## gas-phase electron-impact dissociative ionization ZrFCl + e⁻ → F⁺ + ZrCl + 2e⁻
CCSD(T)//ωB97X-D3(BJ) results
remark: not checked against measurements; a ground state's spin is unsure
thermochemical threshold energy at 0 K: 24.28 eV

## gas-phase dissociative ionization e⁻ + As(vinyl)2 → As(vinyl)⁺ + C2H3 + 2 e⁻
ωB97M-V//ωB97X-D3(BJ) results
remark: not checked against measurements
thermochemical threshold energy at 0 K: 11.27 eV

## the gas-phase dissociative ionization e⁻ + ZrF → Zr⁺ + F + 2 e⁻
PBE0-D3(BJ)//ωB97X-D3(BJ) results
remark: not checked against measurements; a ground state's spin is unsure; an atom's spin-orbit lowering may be too small
thermochemical threshold energy at 0 K: 12.60 eV

## electron-induced breakup of a free Ni(OH) molecule into atomic nickel, the OH⁺ cation and 2 outgoing electrons
ωB97M-V//ωB97X-D3(BJ) results
remark: not checked against measurements; the double hybrid and the other functionals disagree
thermochemical threshold energy at 0 K: 16.42 eV

## gas-phase DEA channel BCl(OH2) + e⁻ → BCl⁻ + H2O
B2GP-PLYP-D3(BJ)//ωB97X-D3(BJ) results
remark: not checked against measurements
thermochemical threshold energy at 0 K: 0.18 eV

## gas-phase dissociative ionization e⁻ + Fe(OH)(Me-amd) → Fe(Me-amd)⁺ + OH + 2 e⁻, Me-amd: N,N'-dimethylacetamidinato
ωB97M-V//ωB97X-D3(BJ) results
remark: not checked against measurements
thermochemical threshold energy at 0 K: 10.57 eV

## dissociative electron ionisation of isolated CF3SO3H (products: CF3SO2, OH⁺, 2 e⁻), parent molecule: trifluoromethanesulfonic acid
B2GP-PLYP-D3(BJ)//ωB97X-D3(BJ) results
remark: not checked against measurements
thermochemical threshold energy at 0 K: 16.57 eV

## gas-phase ion-pair formation e⁻ + AlMeEt → AlEt⁺ + CH3⁻ + e⁻
PBE0-D3(BJ)//ωB97X-D3(BJ) results
remark: not checked against measurements
thermochemical threshold energy at 0 K: 9.42 eV

## the gas-phase dissociative ionization e⁻ + CCl2Br → CCl2 + Br⁺ + 2 e⁻
PBE0-D3(BJ)//ωB97X-D3(BJ) results
remark: not checked against measurements
thermochemical threshold energy at 0 K: 14.21 eV

## gas-phase ion-pair formation e⁻ + GaMe3(NH3) → GaMe2(NH3)⁺ + CH3⁻ + e⁻
B2GP-PLYP-D3(BJ)//ωB97X-D3(BJ) results
remark: not checked against measurements
thermochemical threshold energy at 0 K: 8.21 eV

## gas-phase dissociative ionization e⁻ + SbH2Me → SbHMe + H⁺ + 2 e⁻
PBE0-D3(BJ)//ωB97X-D3(BJ) results
remark: not checked against measurements
thermochemical threshold energy at 0 K: 16.35 eV

## dissociative electron attachment to gas-phase MoCl2Br yielding Cl⁻ and MoClBr
r2SCAN-D4//ωB97X-D3(BJ) results
remark: not checked against measurements
thermochemical threshold energy at 0 K: 0.46 eV

## gas-phase electron-impact dissociative ionization e + InFCl → InF⁺ + Cl + 2e
PBE0-D3(BJ)//ωB97X-D3(BJ) results
remark: not checked against measurements
thermochemical threshold energy at 0 K: 11.71 eV

## gas-phase DI process e⁻ + Mo(C4H6)(CO) → 2e⁻ + Mo(C4H6)⁺ + CO, ligand: butadiene
ωB97M-V//ωB97X-D3(BJ) results
remark: not checked against measurements
thermochemical threshold energy at 0 K: 7.65 eV

## the gas-phase ion-pair formation e⁻ + CoCl2(NH2) → CoCl(NH2)⁺ + Cl⁻ + e⁻
CCSD(T)//ωB97X-D3(BJ) results
remark: not checked against measurements; a ground state's spin is unsure
thermochemical threshold energy at 0 K: 8.02 eV

## dissociative attachment of a free electron to NbCl5(PH3) (gas phase, products NbCl4(PH3)⁻ and Cl)
PBE0-D3(BJ)//ωB97X-D3(BJ) results
remark: not checked against measurements
thermochemical threshold energy at 0 K: 0.42 eV